Calculated properties

According to r2SCAN + Landauer transport, the hcp Ru(0001) / δ-Ni2Si(010) junction (sequence from the lowest layer up, 11:2 near-coincidence of surface cells, strains within 1.8%, 1° rotation between one crystal's close-packed rows and the next's) (remark: this method missed its lab check on sharp joins of pure metals; an idealized interface) has a resistance–area product (RA) of 1.50 fΩ m², a 1 − T̄ for electrons incident from the lower Ru (T̄ = mean transmission probability) of 76.8 %, a mean electron reflection probability, upper Ni₂Si side of 41.1 % and a Landauer conductance per unit area of 0.3930 ×10¹⁵ S/m².

At the PBEsol+SOC + Landauer transport level, the interface between fcc Au(111) and hcp Ru(0001) (sequence from the lowest layer up, 13:16 near-coincidence of surface cells, strains within 1.4%, 14° rotation between one crystal's close-packed rows and the next's) (remark: the same calculation in r2SCAN missed its lab check; an idealized interface) shows a resistance–area product (RA) of 1.32 fΩ m², a 1 − T̄ for electrons incident from the lower Au (T̄ = mean transmission probability) of 46.4 %, an electron reflection coefficient R (mean), top Ru side incidence of 73.0 % and a Landauer conductance per unit area of 0.4539 ×10¹⁵ S/m².